The point defect P_In in ordered In0.25Al0.75As (P-43m, no. 215) (ordered alloy) was studied in HSE06 hybrid DFT, where its distance from the P atom to its nearest neighbour, As (charge +2) equals 2.38 Å, its displacement of the P atom from the lattice site (charge +2) equals 0.03 Å, its distance from the P atom to its nearest neighbour, As (charge +1) equals 2.45 Å, its displacement of the P atom from the lattice site (charge +1) equals 0.01 Å, its distance from the P atom to its nearest neighbour, As (charge 0) equals 2.52 Å and its displacement of the P atom from the lattice site (charge 0) equals 0.01 Å.